{"formula": "HfSiO4", "sg": "I41/amd", "case": "N migration by the vacancy mechanism, path: the lowest for long-range travel along one line, on O's site, paired with a vacancy of O, charge -1", "xc": "hybrid DFT (HSE06)", "remark": "not checked against measurements", "activation energy for migration [eV]": 4.22}
{"formula": "non-crystalline In-Zn oxide of metal composition In:Zn = 1:5", "case": "Zn atom (bonded to 3 O and 1 H; to 5 O without the defect; 1.76 Å from the defect) at an O vacancy holding one H (charge -1; as H on metal; the missing O was bonded to 1 In and 3 Zn; nearest metals Zn at 1.8 Å, Zn at 2.0 Å, Zn at 2.2 Å, In at 2.7 Å and Zn at 3.0 Å)", "xc": "DFT (r2SCAN)", "remark": "such values missed their lab check; a learned potential made the glass; it may ionize in a larger cell; metals trap two of the electrons, and in HSE06 such forms are almost never as stable as charge +1; includes a lasting rearrangement of the glass", "⁶⁷Zn NMR quadrupolar coupling parameter C_Q [MHz]": -27.8, "asymmetry η_Q of the quadrupole coupling tensor": 0.15}
{"formula": "chlorinated rutile TiO2(110) surface with 2.6 terminal and 2.6 bridging Cl atoms per nm²", "case": "etch step *TiCl2 + HCl(g) → *TiCl2-Cl + H (on 1 O), where Cl is shared with Ti (HCl splitting its H-Cl bond), site containing one Ti center with initial ligands O (1.83, 1.84, 1.96, 2.01 Å) and Cl (2.47, 2.50 Å), 1.15 nm² slab cell", "xc": "r²SCAN+rVV10", "remark": "not checked against measurements; a higher saddle may lie on the way; includes the strain of a crowded layer; sensitive to the slab's thickness; the saddle covers only a later part of the step", "intrinsic barrier from the adsorbed state [eV]": 1.31, "transition-state energy relative to the separated reactants [eV]": 0.62, "largest cumulative energy rise between any state and a later one on the reaction pathway [eV]": 1.31}
{"formula": "reaction Ru(cymene)(chd)(g) + 21/2 CH3OH(g) → Ru(s) + 21/2 CO(g) + 16 CH4(g)", "case": "chd: 1,3-cyclohexadiene, cymene: p-cymene", "xc": "rev-vdW-DF2", "remark": "this method missed its lab check, putting depositions too far uphill", "ΔE_elec of reaction [eV]": 0.69, "reaction free energy ΔG(T = 200 °C, p_i = 1 bar for each gas) [eV]": -11.08, "reaction free energy ΔG(T = 300 °C, p_i = 1 bar for each gas) [eV]": -13.18, "reaction free energy ΔG(T = 400 °C, p_i = 1 bar for each gas) [eV]": -15.26}
{"formula": "amorphous SiO2 with a surface OH density of 4.1 nm⁻²", "case": "band of the bend of OH bonded to Si (mixed with the motion of the slab's own bonds; Si-O stretch of OH bonded to Si; the 2nd highest in wavenumber of 3 such; one mode per cell) at the reacting site before the step O-H* + SiMe3(NEt2) → O-SiMe2(NEt2)* + CH4, cell covering 1.5 square nanometres", "xc": "r²SCAN+rVV10", "remark": "not checked against measurements; one small patch, and a learned potential made the glass; less sure, as it couples to atoms that were held", "per-cell infrared absorption intensity for light polarized normal to the surface [km/mol]": 62}
{"formula": "N on Ge's site near the interface of pseudomorphic Si0.5Ge0.5 on Si(001)", "case": "located in Si0.5Ge0.5, interface 1 at a distance of 3.1 Å", "xc": "TASK", "remark": "one site in one model; shallow levels aren't counted", "lowest-energy charge state with the Fermi level at the Si0.5Ge0.5 valence band edge [e]": 0.00, "stable charge q at the Si0.5Ge0.5 conduction-band edge Fermi level position [e]": -1}
{"formula": "one Sc atom filling a single Ti vacancy 4.0 Å beneath the Al-terminated (110) facet of Al3Ti", "xc": "rev-vdW-DF2", "signed vertical distance of Sc above the clean slab's top atoms [Å]": -3.95, "Sc displacement from the ideal lattice site [Å]": 0.07, "r(Sc–nearest Al) [Å]": 2.76, "q_Bader(Sc) [e]": 1.12, "maximum relaxation distance of any host atom [Å]": 0.18}
{"formula": "cubic Mg3CdTe4", "sg": "P-43m, No. 215", "case": "platinum at an interstitial site, ordered alloy", "xc": "r²SCAN+rVV10 with HSE06 band edges", "remark": "a lower state may be missing; a charge may not be stable", "maximum stable charge state [e]": 2, "lowest charge state that is stable [e]": -2}
{"formula": "gas-phase reaction MoOCl4 + Si(CH3)(OSiH3)3 → Mo(OSi(OSiH3)3)(CH3)Cl4", "case": "second reactant: a molecular model of a methyl; surface modeled: a low-k organosilicate", "xc": "PW6B95-D3(BJ)//ωB97X-D3(BJ)", "remark": "not checked against measurements; the new group bends back onto the metal, which a surface may not allow", "enthalpy of reaction at 298 K [kJ mol⁻¹]": 1.4}
{"formula": "the reaction N2H4* → 2 NH2* on Mo(110) precovered with 1.1 PhMe per nm²", "case": "1.75 nm² cell", "xc": "harmonic transition-state theory on rev-vdW-DF2", "remark": "this method missed its lab check on clean surfaces' barriers", "log₁₀ of the forward rate constant k_f (s⁻¹) at 200 °C": 11.3, "log₁₀ of the forward rate constant k_f (s⁻¹) at 300 °C": 11.7, "log₁₀ of the forward rate constant k_f (s⁻¹) at 400 °C": 12.0, "log10 of the reverse rate constant in s⁻¹ at 300 °C, per site at unit coverages": -12.8}
{"formula": "amorphous Si3N4 with 4.3 F and 4.3 NH per nm²", "case": "etch step (*N)2SiF2 + Cl(g) → (*N)SiClF2 + *N• (Cl• breaking the Si-N back bond, from the Si side; once the site has reacted with 1 HF), one Si at the site coordinated before the step to F at 1.58 and 1.58 Å and N at 1.73 and 1.74 Å, 1.16 nm² simulation cell", "xc": "r²SCAN+rVV10", "remark": "its edge-sharing tetrahedra may be unusually reactive; one patch of a glass that a learned potential made; one site of one small amorphous model; the product is barely a minimum; the surface is metastable, as it has a lower form; without the halogen atom's spin-orbit coupling", "zero-point correction to ΔE_r, infinitely separated reactants to product [eV]": 0.00}
{"formula": "Si vacancy with added H near the interface of SiO2 on Si0.75Ge0.25(001) strained to Si", "case": "located in Si0.75Ge0.25, interface 1 at a distance of 3.5 Å", "xc": "TASK", "remark": "one site in one model; shallow levels aren't counted; a nearby site is lower; the defect moves or rebonds away from this site", "lowest-energy charge state with the Fermi level at the Si0.75Ge0.25 valence band edge [e]": 0.00, "stable charge q at the Si0.75Ge0.25 conduction-band edge Fermi level position [e]": -1}
{"formula": "interstitial hydrogen near the GeO2/Ge(110) heterointerface", "case": "5.6 Å into the amorphous GeO2 from interface 2, bonded to 1 O at charge +1, bonded to 1 O at charge -1, Fermi level at the VBM of Ge, against H2 molecules", "xc": "hybrid DFT (HSE06)", "remark": "one site in one model; not checked against measurements", "ΔH_f (q = +1) [eV]": 0.01}
{"formula": "monoclinic ZrO2", "sg": "P21/c", "case": "Nb on Zr's site, charge -1, spin 1, about C1 symmetry, nucleus: O with 2 Zr at 2.01 to 2.09 Å and 1 Nb at 2.13 Å, 2.13 Å from the atom with the most spin", "xc": "PBEsol on HSE06 geometries", "isotropic hyperfine parameter a for ¹⁷O [MHz]": 3.59, "¹⁷O dipolar hyperfine coupling T (A∥ = a_iso + 2T) [MHz]": 1.24, "electric quadrupole interaction constant eQV_zz/h of O-17 [MHz]": -1.46, "spin-up minus spin-down electron count in the atom's Voronoi cell [electrons]": 0.069}
{"formula": "hexagonal Ti2AlN", "sg": "P63/mmc, No. 194", "case": "boron at an interstitial site, B incorporated from B2H6 with loss of H2, at its preferred site coordinated to 3 Al and 6 Ti", "xc": "r²SCAN+rVV10 on rescaled r²SCAN geometries", "remark": "not checked against measurements", "solution energy without ZPE correction [eV]": 0.80, "solution energy E_sol with r²SCAN ZPE [eV]": 0.44}
{"formula": "underdense amorphous InGaZnO4 of density 5.24 g/cm³", "case": "H atom (neighbours In at 1.75 Å (which has 4 O); nearest O at 2.51 and 2.61 Å) at an O vacancy holding one H (charge -1; as H on metal; the missing O was bonded to 1 In, 1 Ga and 1 Zn; nearest metals Ga at 1.5 Å, Zn at 1.7 Å, In at 2.3 Å, Zn at 3.0 Å and Zn at 3.3 Å)", "xc": "LAK on r²SCAN geometries", "remark": "such values missed their lab check, which had only other elements; a learned potential made the glass; it may ionize in a larger cell; metals trap two of the electrons, and in HSE06 such forms are almost never as stable as charge +1", "²H quadrupolar coupling constant (C_Q) [MHz]": 0.059, "asymmetry η_Q of the quadrupole coupling tensor": 0.12}
{"formula": "SiH2I2* → SiHI2* + H* on Si-terminated Mo3Si(110) with 8.9 Si/nm² preadsorbed", "case": "1.35 nm² of surface per periodic cell", "xc": "rev-vdW-DF2", "remark": "this method missed its lab check on clean surfaces' barriers; DFT didn't follow the whole path; it binds differently on the clean surface", "ΔE_TS relative to the clean surface (gas-phase reference for both) [eV]": 1.30}
{"formula": "protonolysis reaction In(CH3)3(g) + CH3CH2OH(g) → In(CH3CH2O)(CH3)2(g) + CH4(g)", "xc": "ωB97X-D3(BJ)", "length of the first reactant's indium–carbon bond undergoing reaction [Å]": 2.15, "Mayer bond order in reactant 1 of the In–C bond involved in the reaction": 1.03, "In partial charge in the first reactant (Hirshfeld scheme) [e]": 0.60, "internuclear distance of the reacting H–O bond in the second reactant [Å]": 0.96, "Mayer bond order (MBO) of the reactive H–O bond in the second reactant": 0.98}
{"formula": "fluorinated wurtzite ZnO(10-10) (F coverage 11.9 nm⁻²)", "case": "Si atom (in Cl3Si; bonded to 3 Cl, and to O of the surface) of reacted SiCl4 (split into Cl3Si (on O) and Cl (on Zn)), at a coverage of 0.75/nm²", "xc": "r²SCAN ΔSCF on r²SCAN+rVV10 geometries", "remark": "its lab check passed, but had no case like this; the surface is metastable, as it has a lower form; other products may be lower", "Si 2p3/2 BE (vs. E_vac of the adsorbate-free surface, one-point calibration to experiment) [eV]": 109.96}
{"formula": "cubic TiN", "sg": "Fm-3m, No. 225", "case": "free-standing [111] NW (diameter 1.26 nm), 96 atoms per unit cell, composition Ti48N48", "xc": "RPBE on rescaled r²SCAN geometries", "remark": "not checked against measurements", "energy per atom relative to the bulk crystal at 0 K [eV atom⁻¹]": 0.462, "surface excess energy based on nominal area at 0 K [J m-2]": 2.41}
{"formula": "WC", "sg": "P-6m2", "case": "dissolved Hf, rich limits set by the pure elements or spontaneous vacancies, ignoring other compounds", "xc": "PBEsol on r²SCAN geometries", "remark": "the same calculation in r2SCAN missed its lab check; may not be converged with the cell's size; this route is in doubt", "activation energy for W-vacancy-mediated diffusion at equilibrium under W-rich conditions, referenced to the most stable site [eV]": 10.20, "equilibrium activation energy for diffusion by the W vacancy mechanism, relative to its most stable site (C-rich limit) [eV]": 9.71}
{"formula": "o-HfO2", "sg": "Pca21, No. 29", "case": "nitrogen replacing oxygen, O sublattice position coordinated by 3 Hf atoms, mean separation 2.10 Å, total spin magnetization 1 μB (charge state +4), 0 μB (charge state +3)", "xc": "DD-r²SCAN + one-dimensional multiphonon theory with HSE06 coupling", "remark": "it has rearranged away from the named sites; one charge is never the lowest (negative U); the repulsion is overstated; such values missed their lab check badly, and real capture can be far faster", "hole capture cross section by direct multiphonon emission at 300 K for the defect in charge state +3 [cm²]": 8.9e-20}
{"formula": "isolated slab with 6 metal-atom layers built from bulk ferroelectric Pca21 Hf0.5Zr0.5O2 in the (100) orientation", "case": "spontaneous polarization along c, Hf/Zr/Hf/Zr plane sequence, top and bottom surfaces each with 2 H2O added per 26 Å²", "xc": "PBEsol on r²SCAN+rVV10 geometries", "remark": "not checked against measurements; sensitive to the arrangement of H", "vacuum level on the side the polarization points toward minus that on the opposite side [eV]": -0.34}
{"formula": "an α-In2Se3-type monolayer of In2Se2Te (Se-In-Se-In-Te from the bottom)", "case": "the polar form is the one with its fourfold metal below, uniform polarization reversal at fixed lattice", "xc": "DFT (r2SCAN)", "remark": "not checked against measurements", "ferroelectric switching barrier from the polar form [meV per 5-atom cell]": 106.38, "reversed-to-polar switching barrier [meV per 5-atom cell]": 110.52}
{"formula": "C_3≡C• dangling bond near the interface of SiO2 on diamond(111)", "case": "0.9 Å into the diamond from interface 1", "xc": "HISS", "remark": "one site in one model; the same calculation in HSE06 failed its lab check on Si and SiC", "transition level above valence band of diamond (+1/0) [eV]": 0.08, "transition level above valence band of diamond (0/-1) [eV]": 3.73}
{"formula": "amorphous In-Ga-Zn-O (In:Ga:Zn = 4:1:1)", "case": "O atom (bonded to 3 In and 1 Ga; 2.46 Å from the defect) at an O vacancy with one H 3.7 Å away (charge -1; as H on metal; the missing O was bonded to 4 In; the metals nearest to the vacant site are Ga at 1.7 Å, In at 1.7 Å, In at 1.8 Å, In at 3.2 Å and Zn at 3.6 Å)", "xc": "HSE06 on r²SCAN geometries", "remark": "such values missed their lab check; a learned potential made the glass; it may ionize in a larger cell; metals trap two of the electrons, and in HSE06 such forms are almost never as stable as charge +1", "¹⁷O quadrupole coupling constant (C_Q) [MHz]": 4.69}
{"formula": "the reaction SiHCl3* → SiCl3* + H* on Co/Si-terminated CoSi(100) precovered with 3.4 CO per nm²", "case": "1.17 nm² cell", "xc": "rev-vdW-DF2", "remark": "this method missed its lab check on clean surfaces' barriers; an earlier saddle may be higher", "apparent activation energy relative to the gas-phase reactant [eV]": -0.97}
{"formula": "wurtzite AlN", "sg": "P63mc", "case": "C on N's site next to interstitial H, charge +4, C1 symmetry, local vibrational mode: the 3rd highest of 4, a bend or wag of H across its bond to C", "xc": "PBEsol at r²SCAN's lattice", "remark": "the structure may be metastable in r2SCAN", "harmonic frequency [cm-1]": 1115}
{"formula": "Ta((CH3)3CN)(HN(CH3)2)(NH) adsorbed on N-terminated ε-TaN(10-11)", "xc": "rev-vdW-DF2", "remark": "this method missed its lab check", "formation energy (reference phases: Ta(s), CH4(g), NH3(g), H2(g)) [eV]": -0.02}
{"formula": "substitutional Ir on one Si site 0.5 Å below the Si-terminated (112) surface of tetragonal MoSi2", "xc": "RPBE on rescaled rev-vdW-DF2 geometries", "remark": "the same calculation in rev-vdW-DF2 missed its lab check on pure metals; metastable, as a structure with a displaced host atom lies lower", "ΔE_sub (Ir from Ir(s), Si to Si(s)) [eV]": 0.29, "seg. energy (ref. like site at depth 4.4 Å, negative favors this site) [eV]": -2.27}
{"formula": "H-covered 3C-SiC(001)-2×1", "case": "reaction NH2(g) + H* → NH3(g) (abstraction by a radical) at a surface Si atom, 1.52 nm² cell", "xc": "transition-state theory on RPBE//r²SCAN+rVV10", "remark": "r2SCAN+rVV10 missed its lab check on barriers; a higher saddle may lie on the way", "log rate (base 10, s⁻¹ per free site) with the gas at 1 Torr as the initial state, at 1100 °C": 3.8, "log rate (base 10, s⁻¹ per free site) with the gas at 1 Torr as the initial state, at 1350 °C": 3.9, "log rate (base 10, s⁻¹ per free site) with the gas at 1 Torr as the initial state, at 1600 °C": 4.1}
{"formula": "uncovered (0001) surface of the hexagonal phase of La2O3", "case": "ordered monolayer of the alcohol C8H18O (R-OH → RO* + H*, R = octyl, H* on a surface anion), 2-molecule cell, 4.99 molecules/nm²", "xc": "optB88-vdW on rev-vdW-DF2 geometries", "remark": "this kind of calculation missed its lab check; such changes were mostly too negative; includes a rearrangement of the surface", "vacuum level shift ΔE_vac on coating, excluding band bending [eV]": -0.96}